- amorphous Ta2O5, reaction Ta-O + HCl → Ta-Cl + H-O of one molecule with one Ta-O bond, at one 1.93 Å bond picked as typical, with the attacked Ta bonded to 5 O, and the leaving O to 2 Ta at an angle of 135° to the bond, in the product: r²SCAN+rVV10 (remark: a learned potential made the glass; other bonds change too; the molecule falls apart with no barrier; the attacked bond doesn't fully break) Bader charge on the attacked Ta atom 2.90 e, Bader effective charge of the departing O atom -1.30 e, Bader charge on the Cl atom of the molecule -0.66 e, transferred-H Bader charge 0.67 e
- amorphous phase of Ta3N5, reaction Ta-N + HCl → Ta-Cl + H-N of one molecule with one Ta-N bond, at one 1.89 Å bond picked for a low transition state, with the attacked Ta bonded to 5 N, and the leaving N to 3 Ta at angles of 93° and 172° to the bond, in the product: r²SCAN+rVV10 (remark: a learned potential made the glass; other bonds change too; the molecule splits at another bond first; the attacked bond doesn't fully break) Bader charge on the attacked Ta atom 2.56 e, Bader effective charge of the departing N atom -1.48 e, Bader charge on the Cl atom of the molecule -0.60 e, transferred-H Bader charge 0.46 e